First-principles data

compound	space group	functional	result
CaYCu4	Imm2, orthorhombic	r²SCAN	elastic stiffness C11 122 GPa; elastic stiffness C12 57.1 GPa; elastic stiffness C13 76.1 GPa; elastic stiffness C22 92.3 GPa; elastic stiffness C23 47.2 GPa; elastic stiffness C33 113 GPa
Sc4Au3Ga	R-3m, rhombohedral	r²SCAN	average volume of scandium atoms by Bader partitioning 11.2 Å3; average volume of gold atoms by Bader partitioning 28.7 Å3; average volume of gallium atoms by Bader partitioning 23.2 Å3
PtTiO4	I41md, tetragonal	r²SCAN	splitting of the top two valence bands 0.41 eV
MgZn2Ga2	I4/mmm	r²SCAN	G 35.5 GPa; elastic modulus (E) 91.1 GPa; ν 0.28; D_calc 5.65 g/cc; bulk modulus under hydrostatic loading 69.5 GPa; elastic anisotropy index Aᵁ 0.95
Ti2PdZn8	C2/m	r²SCAN	net spin moment 0.0 Bohr magnetons per atom
La4Ti3O12	P-1	r²SCAN	number of electrons in occupied 5d states per La atom 1.1; DOS-weighted average of E − E_VBM over occupied La 5d states -2.50 eV; number of electrons in occupied 4f states per La atom 0.2; DOS-weighted average of E − E_VBM over occupied La 4f states -1.51 eV; number of electrons in occupied 3d states per Ti atom 1.9; DOS-weighted average of E − E_VBM over occupied Ti 3d states -3.05 eV
Ra2PbHfO6	Fm-3m, cubic	r2SCAN + SOC	spin splitting of the valence band 0.00 meV; linear-in-k valence-band spin-splitting parameter 0.00 eV Å; spin-splitting energy ΔE (CB) 0.00 meV; spin-splitting coefficient α_CB 0.00 eV Å
tungsten hexafluoride	Pnma, orthorhombic	r2SCAN+rVV10	m_h* along b 7.8 m_0; m*_h,∥c 19 m_0; m_h* (∥ a) 23 m_0